Calculated properties

hexagonal AlCu11 in P-62m by r2SCAN -> lattice parameter along the a axis 4.405 angstrom, lattice parameter c 8.323 angstrom, volumetric mass density 8.620 g/cm³, average nearest-neighbor distance 2.535 angstrom, shortest interatomic distance 2.532 angstrom
BaIn2As2 in P2/m, Sn substituting for As (site 2 of 4), 1 in 16 by r2SCAN -> lattice parameter along the a axis 10.36 angstrom, length of lattice vector b 4.371 angstrom, lattice parameter c 13.51 angstrom, average bond length at the dopant site (3 nearest neighbors) 2.787 angstrom, relative change in volume per atom 1.318 %